DFT results

* La2InTe (space group Cmcm): r²SCAN E_form -1.25 eV atom⁻¹